First-principles data

[rev-vdW-DF2//r2SCAN+rVV10] HNMe2 adsorbed on α-cristobalite SiO2(101) with 4.9 F per nm², undissociated, 0.61 molecules/nm² (remark: not checked against measurements): binding energy to the surface (negative if bound) = -0.62 eV
[RPBE-D3//r2SCAN+rVV10] CH₄/Si(100)-(2×1) with OH and H on opposite ends of each dimer and every OH on the same side of the row, undissociated, 0.85 molecules/nm² (remark: not checked against measurements): binding energy to the surface (negative if bound) = -0.14 eV
[rev-vdW-DF2//r2SCAN+rVV10] NbCl₅ on am-HfO₂ with a surface OH concentration of 6.7×10¹⁴ cm⁻², undissociated, 0.84 molecules/nm² (remark: not checked against measurements; one small patch, and a learned potential made the glass; a bond of the surface opens): binding energy to the surface (negative if bound) = -2.09 eV
[rev-vdW-DF2//r2SCAN+rVV10] N₂O/α-Al₂O₃(0001) adsorption system, fluorinated surface with 15.3 bridging fluorine atoms/nm², undissociated, 0.73 molecules/nm² (remark: not checked against measurements): binding energy to the surface (negative if bound) = -0.14 eV
[rev-vdW-DF2] MoCl₄ adsorbed on Mo(110) already carrying 7.1 CH₃ adsorbates per square nanometre, in-plane cell area 1.12 nm² (remark: this method missed its lab check on clean surfaces): ΔE_ads (negative for stable adsorption) = -2.31 eV
[optB88-vdW//rev-vdW-DF2] CH₃CCH_ads on ruthenium (0001) (remark: the same calculation in rev-vdW-DF2 missed its lab check): ΔE_ads (negative for stable adsorption) = -2.91 eV, E_f (vs. CH₄(g), H₂(g)) = 1.86 eV